DFT results

r²SCAN+rVV10 predicts that CH14CoN11O7 (I41md) has a hole effective mass in the ab plane of 31 m0 and a hole effective mass along c of 6.9 m0.

r²SCAN+U predicts that MnZrNbO6 (P42nm) has a hole effective mass in the ab plane of 4.0 m0 and a hole effective mass along c of 10 m0.

r²SCAN gives solongoite (Ca2[B3O4(OH)4]Cl) an effective mass of holes in a direction inclined at 27° to [101] of 6.6 m0, an effective mass of holes in the b direction of 11 m0 and a hole effective mass along [10−1] of 19 m0.

r²SCAN+rVV10 predicts that La3AlCrSe7 (P1, no. 1) has an effective mass of holes in a direction inclined at 27° to [1−10] of 4.5 m0, an effective mass of holes in a direction inclined at 17° to [110] of 10 m0 and a hole effective mass at 11 degrees from the crystallographic c direction of 16 m0.